Task: estimate the r²SCAN result for Fe2MoAl (Fm-3m).
Answer: net moment 0.00 μB/atom

Q: What does r²SCAN give for monoclinic Zr$_2$GeO$_6$ (P2/c, no. 13)?
A: The net moment is 0.00 μB/atom.

Q: What does r²SCAN give for monoclinic Cu$_2$PtRuO$_5$ (P2/m, no. 10) (remark: the magnetic order is undecided)?
A: The net moment is 0.01 μB/atom.

Task: estimate the r2SCAN+rVV10 result for orthorhombic Sc$_3$AsSe$_6$ (C222$_1$, no. 20).
Answer: net moment 0.00 μB/atom

Task: estimate the r2SCAN+rVV10 result for orthorhombic AgAu(OH)$_2$ (Pnnm, no. 58).
Answer: net moment 0.00 μB/atom

Q: What does r²SCAN give for rhombohedral CuScO (R3, no. 146)?
A: The net moment is 0.00 μB/atom.

Q: What does r²SCAN give for trigonal palladium dioxide (P-3m1, no. 164)?
A: The net moment is 0.00 μB/atom.

Q: What does r²SCAN give for hexagonal Ti$_2$Cr$_2$GaC$_3$ (P6$_3$/mmc, no. 194) (remark: the magnetic order is undecided)?
A: The net moment is 0.50 μB/atom.

Q: What does r2SCAN+rVV10 give for Y2SbTeCl (R3m)?
A: The net moment is 0.00 μB/atom.

Task: estimate the HSEsol result for monoclinic barium disulfide (C2/c, no. 15).
Answer: net moment 0.00 μB/atom

Task: estimate the HSEsol result for hexagonal CsRbTe (P-62m, no. 189).
Answer: net moment 0.00 μB/atom

Q: What does r²SCAN give for tetragonal Sc$_2$Ir$_5$SiB$_2$ (P4/mbm, no. 127)?
A: The net moment is 0.00 μB/atom.

Task: estimate the r²SCAN result for orthorhombic AgZrNSe (Pmmn, no. 59).
Answer: net moment 0.00 μB/atom

Q: What does r2SCAN+rVV10 give for orthorhombic Ag$_3$Sn$_5$Bi$_2$ (Cmmm, no. 65)?
A: The net moment is 0.00 μB/atom.

Q: What does r²SCAN give for skutterudite cobalt triarsenide (Im-3, no. 204)?
A: The net moment is 0.00 μB/atom.

Task: estimate the r2SCAN+rVV10 result for chalcopyrite AuInTe$_2$.
Answer: net moment 0.00 μB/atom

Q: What does r²SCAN give for triclinic SrRu$_2$O$_4$ (P-1, no. 2)?
A: The net moment is 0.00 μB/atom.

Task: estimate the SCAN result for K2NaZrSeBrF4 (I4mm).
Answer: net moment 0.00 μB/atom

Q: What does r²SCAN give for tetragonal Mo$_4$B (P4/mmm, no. 123)?
A: The net moment is 0.00 μB/atom.

Task: estimate the r2SCAN+U result for orthorhombic Ca$_2$Cu$_3$O$_5$ (Cmmm, no. 65).
Answer: net moment 0.00 μB/atom

Q: What does r2SCAN+U give for Mn2IrO6 (Pnnm)?
A: The net moment is 0.57 μB/atom.

Task: estimate the GGA-PBEsol result for Hf4VC3S2 (P-3m1).
Answer: net moment 0.00 μB/atom

Q: What does r²SCAN give for K3SrF5 (P21/c)?
A: The net moment is 0.00 μB/atom.

Q: What does r²SCAN give for CrFeNi2 (I4/mmm) (remark: the magnetic order is undecided)?
A: The net moment is 0.00 μB/atom.

Task: estimate the r²SCAN result for triclinic CoTi$_2$WN$_5$ (P1, no. 1) (remark: the magnetic order is undecided).
Answer: net moment 0.22 μB/atom

Task: estimate the r2SCAN+U result for monoclinic MgNiZrO$_4$ (P2$_1$/c, no. 14).
Answer: net moment 0.00 μB/atom

Task: estimate the r2SCAN+rVV10 result for monoclinic CuHfSnO$_5$ (P2$_1$, no. 4).
Answer: net moment 0.00 μB/atom

Q: What does r²SCAN give for NaThFe4Si4 (P4/mmm)?
A: The net moment is 0.92 μB/atom.

Task: estimate the r2SCAN+U result for cubic Fe$_3$WO$_6$ (Pa-3, no. 205).
Answer: net moment 0.00 μB/atom

Q: What does r²SCAN give for tetragonal Nb$_3$V$_2$Mn$_7$ (P4/mmm, no. 123)?
A: The net moment is 0.00 μB/atom.

Q: What does r²SCAN give for tetragonal Sr$_2$NbMoO$_6$ (P4/mbm, no. 127)?
A: The net moment is 0.00 μB/atom.

Task: estimate the r2SCAN+U result for orthorhombic MnFeSbO$_6$ (Pmn2$_1$, no. 31).
Answer: net moment 0.00 μB/atom